Calculated properties

Within HSE06 hybrid DFT, GaSi$_2$P (space group I-42d) is found to have a bulk elastic modulus of 88 GPa.
Within r2SCAN+rVV10, the (001) Pt$_2$NiCu$_3$ surface (space group I4$_1$/amd) (5.5 Å thick layer) (remark: doubtful: the cells may be in different spin or electronic states, so their differences needn't come from the stated change) is found to have a workfunction of 5.23 eV.
Within r2SCAN meta-GGA, Heusler ErPd2In is found to have a net magnetic moment μ of 0.76 μB/atom.
the (110) ordered Mg$_{0.5}$Cd$_{0.5}$S$_{0.5}$Se$_{0.5}$ surface (space group P4/mmm) (16.3 Å thick layer) was studied in DFT (PBEsol), where its calculated band gap equals 0.00 eV.
Within r2SCAN meta-GGA, a neutral vacant niobium site (site 4 of 4) in ordered Ta$_{0.5}$Nb$_{0.5}$As$_{0.125}$P$_{0.875}$ (space group Cm) (32 atoms per supercell) is found to have a DOS near E$_F$ (about ±0.4 eV) of 0.350 states/eV per atom.
ScRh$_3$B$_4$ (space group P6$_3$/m) was studied in r2SCAN meta-GGA, where its lattice parameter a equals 7.689 Å and its cell parameter along the c axis equals 3.290 Å.
A slab model of the (100) surface of Ta$_2$WMo$_6$ (slab thickness of about 12 Å, indexed in the ordered cell, Mo atoms nearest the surface replaced with Nb) was studied in DFT (PBEsol), where its DOS near E$_F$ (about ±0.2 eV) equals 0.619 states/eV per atom.
Within DFT (PBEsol), the (11-20) ordered CdS$_{0.5}$Se$_{0.5}$ surface (space group P3m1) (8.4 Å thick layer) is found to have an E$_{vac}$ − E$_{CBM}$ of 4.28 eV.